Simulation summary

AlSb (F-43m) (+3% biaxial strain in the (001) plane) was studied in GW (G0W0 from LDA), where its computed minimum vertical band gap equals 1.726 eV. In the lab, unstrained AlSb (F-43m) shows a smallest direct gap of 2.21 eV (298 K).
Within r2SCAN, Zn4SSe3 (P-6m2) is found to have a lowest optical phonon frequency at Γ (imaginary shown as negative) of -102.9 cm⁻¹.